Simulation summary

Crystal, Case, Functional, Remark, Kinetic energy of the transmitted H [eV], Share of its energy that the transmitted H keeps [%], Exit angle of the transmitted H (from the normal) [degrees], Scattering angle of the transmitted H (from its incident direction) [degrees]
free monolayer of h-BN, "one impact of a neutral 25 eV H atom, incident along the normal, on a line that passes 0.71 Å from B at the top and 0.73 Å from N at the top, slab at 0 K", r2SCAN molecular dynamics, "not checked against measurements; one trajectory, not a mean", 20.85, 83.4, 8, 8